MgZn2F6 [P42/mnm]
functional: r2SCAN
bulk modulus: 113 GPa

Ca2Ir2InAl3 [Cm]
functional: r2SCAN
bulk modulus: 64 GPa

Ag2GeTe3 [Cmc21]
functional: r2SCAN+rVV10
bulk modulus: 46 GPa

HfZrIn [I4mm]
functional: r2SCAN
bulk modulus: 110 GPa

SrBi2SnS6 [R3]
functional: r2SCAN+rVV10
bulk modulus: 59 GPa

Zr3Rh2Au3 [P-62m]
functional: r2SCAN
bulk modulus: 156 GPa

Y2In2Al [C2/m]
functional: r2SCAN
bulk modulus: 67 GPa

Co3Al3Si [R-3m]
functional: r2SCAN
bulk modulus: 173 GPa

V2Mo [C2/m]
functional: r2SCAN
bulk modulus: 218 GPa

type III KGdP4O12
functional: r2SCAN
bulk modulus: 53 GPa

Y2CoIrAl4 [Amm2]
functional: r2SCAN
bulk modulus: 100 GPa

Sc2ZrNbN4 [P2/m]
functional: r2SCAN
bulk modulus: 252 GPa